Calculations on Ag at the Ir position (Ag_Ir) in Al1 Ca2 Ga1 Ir2 in C2/c, #15 (site fraction 1/8) with HSE06 hybrid DFT yield a density of states within about 0.4 eV of the Fermi level of 0.367 states/eV per atom. Calculations on F6 K1 Pd1 Rb2 in I4/m, #87 with r2SCAN meta-GGA yield a density of states within about 0.4 eV of the Fermi level of 0.286 states/eV per atom. Calculations on As2 Cr1 Sc1 in R-3m, #166 with mBEEF yield a density of states within about 0.2 eV of the Fermi level of 0.125 states/eV per atom, a spin polarisation near the Fermi level of -10.65 % and a largest spin moment on one atom of 3.121 μB. Calculations on Li2 Na2 Nb1 Ta3 Te8 in Cm, #8 with DFT (PBEsol) yield an energy of mixing from NaLiNb2Te4 and NaLiTa2Te4 in the P-3m1 structure of -0.527 meV/atom. With PET-OMat-S+D3(BJ) (machine-learned potential), we obtain for Zn substituting for B (next to 4 N) in B5N3P2 in Imm2 (1 in 35) a substitution energy of 1.53 eV. With EAM (force field), we obtain for Ag1 Al1 Cu2 in Pmmn, #59 (remark: without LO-TO splitting) a highest zone-center phonon of 278 cm⁻¹. Calculations on a sheet of Co1 Pt1 Se4 in C2/m, #12 (1 monolayer) with rev-vdW-DF2 yield a formation energy of -0.19 eV per atom. Calculations on the (001) surface of tetragonal YNbO4 in I41/a (5.4 Å film) with HSE12 yield an ionization energy of 8.67 eV.